Simulation summary

Cd3SeTe2 [I-4m2]; MACE-MPA-0 (machine-learned potential); volume per atom: 34.5 A^3/atom
TiSiO4 [P2], biaxial ε∥ = +1%, (010) plane; MACE-MPA-0 (machine-learned potential); volume per atom: 16.4 A^3/atom